Calculations on tetragonal NiZrGeAs in No. 129 (under 4 GPa pressure) with PBEsol yield a volume strain ε$_V$ of -2.611 %. With r2SCAN, we obtain for hexagonal YNi$_4$B in No. 191 (under 5 GPa pressure) a volume strain ε$_V$ of -2.701 %. Calculations on tetragonal Mg$_3$WPd$_{12}$ in No. 123 (under 6 GPa pressure) with r2SCAN yield a volume strain ε$_V$ of -3.364 %. With r2SCAN, we obtain for RhSn4 in P3121 (at 1.5 GPa) a volume strain ε$_V$ of -1.768 %. With HSE06, we obtain for tetragonal PbCdF$_4$ in No. 123 (under 10 GPa pressure) a volume strain ε$_V$ of -8.840 %. Calculations on In4Al3P4As3 in R3m (at 0.5 GPa) with r2SCAN yield a volume strain ε$_V$ of -0.543 %. With r2SCAN, we obtain for hexagonal CaAuBi in No. 194 (under 2 GPa pressure) a volume strain ε$_V$ of -4.143 %. Calculations on rhombohedral Mg$_2$RhAl$_3$ in No. 166 (under 15 GPa pressure) with r2SCAN yield a volume strain ε$_V$ of -11.13 %.